First-principles data

r²SCAN ΔSCF on r²SCAN+rVV10 geometries run on (101) surface of α-cristobalite SiO2 with a single-silanol density of 4.9 nm⁻², N atom (in C2H9N2Si; bonded to H, N and Si) of the adsorbed product of the step O-SiMe2(NMe2)* + N2H4 → O-SiMe2(NHNH2)* + HNMe2 (earlier: SiMe2(NMe2)2 binds at O-H and loses NMe2 as HNMe2), θ = 0.61 nm⁻² (remark: not checked against measurements; the product may have lower forms) finished: BE(N 1s) − BE(N 1s, N bonded to 2 H and N in N2H4 gas) = -0.96 eV, initial-state N 1s CLS vs. N with 2 H and one N as nearest neighbors in N2H4 vapor = 0.54 eV, relaxation contribution to the N 1s chemical shift, referenced to nitrogen bonded to 2 H and one N in the free N2H4 molecule = -1.50 eV
r²SCAN ΔSCF run on wurtzite gallium(III) nitride, P_N, charge 0, atom: N with 4 Ga at 1.93 to 1.95 Å, 3.3 Å from the defect (remark: such values missed their lab check) finished: binding-energy shift of the N 1s photoemission peak from its position in the defect-free material = -0.06 eV, initial-state component of the nitrogen 1s XPS chemical shift, referenced to the defect-free host = -0.05 eV, final-state term of the N 1s CLS (referenced to the defect-free bulk) = -0.01 eV
PBEsol ΔSCF on r²SCAN+rVV10 geometries run on bare (110)-oriented tungsten surface, N atom (in C5H15N2Si; bonded to 2 C and Si, and to W of the surface) of reacted SiMe2(NMe2)2 (split into C5H15N2Si (on W) and CH3 (on W)), θ = 0.88 nm⁻² (remark: not checked against measurements; other products may be lower) finished: N 1s CLS (reference: N bonded to 2 C and Si in gaseous BDMADMS, adsorbate-free surface WF added) = 0.24 eV
HSE06 ΔSCF run on Si3N4 with an overlayer of SiO2, N atom (bonded to 3 Si at 1.69 to 1.78 Å; 2.9 Å from the defect's centre; 6.5 Å into the amorphous Si3N4 from the interface) at an N vacancy (charge -1; 4.6 Å into the amorphous Si3N4 from the interface) in a stack (remark: atoms' shifts narrowly missed their lab check; one small model of the interface) finished: XPS binding-energy shift of N 1s from the same atom's defect-free value = -0.42 eV
r²SCAN ΔSCF on r²SCAN+rVV10 geometries run on a-HfO2 (6.7 OH/nm²), N atom (in C8H25HfN4; bonded to 2 C and Hf; one of 2 alike) of reacted Hf(NMe2)4 (turned into C8H25HfN4 (with H from the slab, on Hf and O)), θ = 0.84 nm⁻² (remark: not checked against measurements; one small patch, and a learned potential made the glass; other products may be lower) finished: N 1s ΔBE (ref.: N bound to 2 C and 1 Hf in gaseous Hf[N(CH3)2]4) = -0.61 eV, N 1s BE shift due to initial-state effects, relative to N with bonds to 2 C and Hf in Hf(NMe2)4 vapor = 0.25 eV, N 1s BE shift, final-state part (ref. N bonded to 2 C and Hf in TDMAH gas) = -0.86 eV
PBEsol ΔSCF on HSE06 geometries run on Si3N4 on polar GaN surfaces, N atom (bonded to 2 Si at 1.74 to 1.76 Å and 1 Ga at 1.90 Å; 3.0 Å from the defect's centre; 1.1 Å into the amorphous Si3N4 from the interface at the Ga face (0001) of GaN) at an N vacancy (charge +1; 1.4 Å into the GaN from the interface at the Ga face (0001) of GaN) in a stack (remark: atoms' shifts narrowly missed their lab check; one small model of the interface; includes this model's interface dipole) finished: N 1s core-level shift relative to the mean binding energy inside defect-free GaN = 0.22 eV, initial-state component of the N 1s binding-energy shift, referenced to the average peak position inside the pristine GaN = -0.16 eV, N 1s final-state shift vs. the average peak position in the interior of the pristine GaN = 0.38 eV
HSE06 ΔSCF on r²SCAN+rVV10 geometries run on bare (0001) β-Si3N4, N atom (in C3H8N; bonded to 2 C, and to Si of the surface) of the adsorbed product of the step Hf(NEtMe)4 → Hf(NEtMe)3* + NEtMe*, θ = 0.67 nm⁻² (remark: not checked against measurements; the surface is metastable, as it has a lower form; the product may have lower forms) finished: N 1s binding energy shift vs. N bound to 2 C and Hf in gaseous TEMAH = 0.59 eV
r²SCAN ΔSCF on r²SCAN+rVV10 geometries run on bare (110)-oriented molybdenum surface, N atom (in C6H18N3Ti; bonded to 2 C and Ti) of the adsorbed product of the step Ti(NMe2)4 → Ti(NMe2)3* + NMe2*, θ = 0.89 nm⁻² (remark: not checked against measurements; the product may have lower forms; the hole is probably overscreened in this small cell) finished: XPS chemical shift of N 1s relative to nitrogen bonded to 2 C and Ti in gaseous tetrakis(dimethylamido)titanium, corrected by adding the adsorbate-free substrate's work function = -0.17 eV, final-state (screening) part of the N 1s shift (relative to N bonded to 2 C and Ti in gaseous Ti(NMe2)4, after adding the adsorbate-free surface's work function) = -1.81 eV